DFT results

O vacancy with added N near the amorphous SiO2/amorphous InGaZnO4 interface, 2.2 angstroms inside the InGaZnO4 (amorphous) from interface 1 | hybrid DFT (HSE06) (remark: one site in one model; this method missed its lab check) | isotropic N-14 hyperfine coupling of the atom with the most spin (charge state +2): 33.8 MHz
O vacancy with 2 of its neighboring O swapped for 2 N, near the a-Al2O3/a-InGaZnO4 interface, 2.4 angstroms inside the InGaZnO4 (amorphous) from interface 1 | hybrid DFT (HSE06) (remark: one site in one model; the defect moves or rebonds away from this site; this method missed its lab check) | isotropic N-14 hyperfine coupling of the atom with the most spin (charge state +1): 32.8 MHz